First-principles data

According to PBEsol (partly with r²SCAN force constants) + T-matrix and Boltzmann transport, As at the N position (AsN) in β-Si3N4 (6h N site, -2 charge state, off-site relaxed As, carrier–phonon scattering neglected, defect density 1×10²⁰ /cm³, isotropic average) (remark: the same calculation in r2SCAN missed its lab check on dopants that give free carriers; the defect's scattering is probably a little low; may not be converged in the phonon mesh; this method makes the pure crystal's conductivity far too high; a defect's relative effect may be much too large) has a reduction of the lattice thermal conductivity at 300 K of 68 %.